Calculated properties

Calculations on the gas-phase reaction Zr(OtBu)4 + NH3 → Zr(NH2)(OtBu)3 + tBuOH with PBE0-D3(BJ) (remark: not checked against measurements) yield a ΔS of reaction at T = 298 K and p = 1 bar of 18 J/(mol K).

With ωB97X-D3(BJ), we obtain for the gas-phase ligand exchange TiH2CpCl + SiH4 → TiH3Cp + SiH3Cl a molar reaction entropy Δ$_r$S at T = 298 K and p = 1 bar of 23.1 J/(mol K) and a ΔZPVE from reactants to products of -3.5 kJ/mol.